Within SOGGA, FeMgSe (space group P-3m1) is found to have an optical reflectivity at a wavelength of 589 nm of 31.89 %, a refractive index at a wavelength of 589 nm of 2.044, a k (589 nm) of 1.655, a refractive index at a wavelength of 193 nm of 1.931 and a k (193 nm) of 2.051.

Within DFT (PBEsol), Cs2PdHgBr6 (space group I4/mmm) (remark: doubtful: two programs disagree under PBEsol) is found to have an optical reflectivity at a wavelength of 589 nm of 28.14 % and a k (589 nm) of 1.406.

Within DFT (PBEsol), gadolinium orthogallate (space group Pm-3m) (lattice fixed to that of LaGaO3) is found to have an optical reflectivity at a wavelength of 589 nm of 20.20 %, a refractive index at a wavelength of 589 nm of 2.536, a k (589 nm) of 0.457, a refractive index at a wavelength of 193 nm of 2.499 and a k (193 nm) of 1.603.

Within DFT (r2SCAN), Zn4S2SeTe (space group P4/mmm) is found to have an optical reflectivity at a wavelength of 589 nm of 30.85 %, a refractive index at a wavelength of 589 nm of 3.482, a k (589 nm) of 0.231, a refractive index at a wavelength of 193 nm of 1.496 and a k (193 nm) of 2.215.

Fe2Pt (space group C2/m) was studied in DFT (PBEsol) (remark: doubtful: the cells may differ in a second way, such as a distortion that only some of them made, so their differences needn't come from the stated change), where its optical reflectivity at a wavelength of 589 nm equals 59.64 %, its refractive index at a wavelength of 589 nm equals 2.819, its k (589 nm) equals 3.654, its refractive index at a wavelength of 193 nm equals 1.252 and its k (193 nm) equals 1.660.

BaYAg4 (space group F-43m) was studied in DFT (PBEsol), where its optical reflectivity at a wavelength of 589 nm equals 58.77 %, its refractive index at a wavelength of 589 nm equals 1.883, its k (589 nm) equals 3.156, its refractive index at a wavelength of 193 nm equals 0.877 and its k (193 nm) equals 1.599.

Within DFT (r2SCAN), TiNbAl6 (space group Cmme) (at a pressure of 8 GPa) is found to have an optical reflectivity at a wavelength of 589 nm of 52.63 %, a k (589 nm) of 2.731, a refractive index at a wavelength of 193 nm of 1.532 and a k (193 nm) of 3.315.

Within v2-sregTM, Ni5TlAs (space group P4/mmm) is found to have an optical reflectivity at a wavelength of 589 nm of 60.16 %, a refractive index at a wavelength of 589 nm of 2.250, a k (589 nm) of 3.468, a refractive index at a wavelength of 193 nm of 1.757 and a k (193 nm) of 1.872.